Computed values

Compound, Space group, Theory, Shear modulus [GPa], Young's modulus [GPa], expt.
zinc-blende InSb, F-43m, r2SCAN+rVV10, 22, 58, "shear modulus 23 GPa (isotropic average), Young's modulus 61.9 GPa (zincblende, isotropic polycrystal average)"
Sr2NiSi, R3m, r2SCAN, 10, 27, -
orthorhombic Al4BaO7, #62, r2SCAN, 35, 81, -
orthorhombic AlZnNa, #74, r2SCAN, 32, 79, -
wurtzite AlSb, -, r2SCAN+rVV10, 31, 80, "AlSb (F-43m): shear modulus 32.5 GPa (isotropic average), Young's modulus 83 GPa (polycrystal, 298 K)"
rhombohedral Ga2CaN2, #166, r2SCAN, 100, 240, -
W2AlB2, P4/mbm, r2SCAN, 174, 439, -
triclinic W2CuGdO8, #2, r2SCAN+U, 42, 112, -
Sr5V3O12Cl, P63/m, r2SCAN, 32, 83, -
orthorhombic RhSrP, #62, r2SCAN+rVV10, 22, 58, -
tetragonal PbTl, #123, r2SCAN, 5, 16, -
monoclinic Rh7Sc3P4, #12, r2SCAN+rVV10, 86, 226, -
hexagonal Zr5GeSb3, #193, PBEsol, 75, 188, -
Rb3CuO2, P21/c, r2SCAN+U, 10, 28, -
tetragonal SnLa2O2, #139, r2SCAN+rVV10, 34, 85, -
monoclinic IrSc3Si3, #12, r2SCAN, 81, 201, -